First-principles data

| Compound | Symmetry | System | Method | Remark | Isotropic ²⁷Al HFCC [MHz] | ²⁷Al anisotropic hyperfine constant b (A∥ = a + 2b) [MHz] |
|---|---|---|---|---|---|---|
| α-Al2O3 | R-3c | F on O's site next to Hf on Al's site, charge -1, spin 1/2, about C1 symmetry, nucleus: Al with 1 F at 1.76 Å and 5 O at 1.93 to 2.01 Å, 3.01 Å from the atom with the most spin | PBEsol on HSE06 geometries | the isotropic part lacks core polarization | 75.2 | 5.96 |
| wurtzite AlN | P63mc | Mg on Al's site next to Si on Al's site, charge +1, spin 1/2, about C1 symmetry, nucleus: Al with 4 N at 1.87 to 1.91 Å, 1.91 Å from the atom with the most spin | r²SCAN on HSE06 geometries | the isotropic part lacks core polarization | -21.8 | 0.61 |